formula & case & method & remark & result \\
\hline
OH-terminated amorphous SiO₂ (4.1 OH nm⁻²) & reaction O-H* + O-La(OH)2* → (O)2La(OH)* + H2O (condensation; following O-H* + LaCp3 → O-La(C5H5)2* + CpH and then O-La(C5H5)2* + H2O → O-La(C5H5)(OH)* + CpH and then O-La(C5H5)(OH)* + H2O → O-La(OH)2* + CpH; the grafted La is bonded to two O and three OH of the surface), 1.45 nm² supercell & rev-vdW-DF2//r2SCAN+rVV10 & not checked against measurements; one patch of a glass that a learned potential made; other bonds change too & gaseous product desorption energy 0.87 eV \\
β-Si₃N₄(0001) slab capped with 6.0 NH₂/nm² and 6.0 NH/nm² & etch step (*N)2(*NH)SiBr + H2O(g) → (*N)2(*NH)Si(OH) + HBr(g) (H2O replacing Br), 1.50 nm² surface cell & HSE06-D3(BJ)//r2SCAN+rVV10 with a CCSD(T) cluster correction & not checked against measurements; a better way to the gas may need less & desorption energy of the gas-phase product 0.40 eV \\